Crystal; Space group; Case; Method; Remark; Result
orthorhombic ordered MgHf0.5Ti0.5O3; Pmm2; -; DFT-PBE; doubtful; hole mass (harmonic mean over directions) 1.641 m_e
monoclinic Ta2LuYO8; C2; under biaxial strain of +1.2% in the (001) plane; mBJ; -; hole mass (harmonic mean over directions) 2.323 m_e
monoclinic AlGaO3; Cm; under biaxial strain of -3% in the (001) plane; DFT-PBEsol; -; "hole mass (harmonic mean over directions) 2.518 m_e; energy relative to the unstrained cell 19.34 meV/atom; mean in-plane stress, positive in tension -9.590 GPa"
CsPbClBr2; P4/mmm; -4.5% uniaxial strain along [100]; DFT-PBE; -; "hole mass (harmonic mean over directions) 0.158 m_e; energy relative to the unstrained cell 13.84 meV/atom; uniaxial stress, positive in tension -2.544 GPa"
perovskite TaSrNO2; I4/mcm; under biaxial strain of +3% in the (100) plane; DFT-PBEsol; -; "hole mass (harmonic mean over directions) 0.382 m_e; energy relative to the unstrained cell 28.40 meV/atom; mean in-plane stress, positive in tension 11.42 GPa"
InGa2AlO6; R3; +1% uniaxial strain along [1-100], other dimensions held; DFT (r2SCAN); doubtful; hole mass (harmonic mean over directions) 1.654 m_e
rhombohedral Lu3GaO6; R3; -; DFT (LDA); doubtful; hole mass (harmonic mean over directions) 1.134 m_e
rhombohedral Zn2MgO3; R3; P = 10 GPa; revTPSS; -; hole mass (harmonic mean over directions) 0.718 m_e
tetragonal ordered Sn0.5Si0.5O2; I-4m2; -; DFT-PBE; -; "hole mass (harmonic mean over directions) 2.815 m_e; shear modulus (Hill average) 66.98 GPa; Young's modulus (Hill average) 176.4 GPa; elastic constant C11 242.6 GPa; elastic constant C12 99.79 GPa"
ferroelectric TaLiO3; -; under biaxial strain of -1% in the (0001) plane; DFT-PBE; doubtful; hole mass (harmonic mean over directions) 1.803 m_e
GeBi2Sb2Te7; P3m1; -; DFT (LDA); doubtful: the gap is so narrow that the bands may be inverted; hole mass (harmonic mean over directions) 0.071 m_e
Li4TiCO6; C2; -; r2SCAN+rVV10; -; hole mass (harmonic mean over directions) 1.923 m_e